DFT results

* 4H-SiC in P63mc, C self-interstitial complexed with a H interstitial (C_{i}–H_{i}), minimum-energy configuration at every charge state: DD-r2SCAN (remark: not checked against measurements) lowest of the three principal elastic dipole components, charge -1, Fermi level pinned to the VBM (positive = lattice dilation) 10.7 eV, middle of the three eigenvalues of the elastic dipole P, charge state q = -1, Fermi level pinned at the VBM, P > 0 for expansion 19.7 eV, maximum eigenvalue of the elastic dipole tensor Pij for q = -1 and EF = E_VBM (positive = expansive) 30.2 eV
* monoclinic HfO2 in P21/c, vacancy of O next to a vacancy of O, in its lowest form at each charge: DD-r2SCAN (remark: the pair may not be bound; not checked against measurements) lowest of the three principal elastic dipole components, charge +2, Fermi level pinned to the VBM (positive = lattice dilation) -5.5 eV, middle of the three eigenvalues of the elastic dipole P, charge state q = +2, Fermi level pinned at the VBM, P > 0 for expansion -2.0 eV, maximum eigenvalue of the elastic dipole tensor Pij for q = +2 and EF = E_VBM (positive = expansive) 5.8 eV
* wurtzite AlN in P63mc, W atom occupying an Al lattice site (W_{Al}), minimum-energy configuration at every charge state: DD-r2SCAN (remark: not checked against measurements) lowest of the three principal elastic dipole components, charge +1, Fermi level pinned to the VBM (positive = lattice dilation) 7.1 eV, middle of the three eigenvalues of the elastic dipole P, charge state q = +1, Fermi level pinned at the VBM, P > 0 for expansion 7.1 eV, maximum eigenvalue of the elastic dipole tensor Pij for q = +1 and EF = E_VBM (positive = expansive) 8.2 eV
* diamond cubic Si in Fd-3m, substitutional Zn atom complexed with a Cu interstitial (Zn_{Si}–Cu_{i}), minimum-energy configuration at every charge state: DD-r2SCAN lowest principal value of the force dipole tensor at defect charge q = 0 (positive when it dilates the crystal) -0.8 eV, intermediate eigenvalue of the elastic dipole tensor in charge state 0 (positive for lattice expansion) 5.2 eV, maximum eigenvalue of the elastic dipole tensor Pij for q = 0 (positive = expansive) 8.8 eV